Calculated properties

4H-SiC (space group P63mc), P on Si's site next to vanadium (V, which isn't a vacancy) on Si's site, 4H polytype, charge 0, spin 1, on the quasi-cubic site of Si and the quasi-cubic site of Si, about C1 symmetry / r2SCAN on HSE06 geometries / net spin on all the C atoms: 0.03 electrons / net spin on all the P atoms: 0.02 electrons / net spin on all the Si atoms: 0.14 electrons / net spin on all the V atoms: 1.81 electrons